Compound	Space group	Functional	Result
Ag₂Zn₂Mo₃O₁₂	P1, no. 1	HSE06	electronic permittivity 3.58; lowest optical vibration at Γ 20 cm⁻¹; highest vibration at Γ, with the longitudinal shift 987 cm⁻¹
Ca2GdRuO6	P21/c	r2SCAN	bulk modulus 149 GPa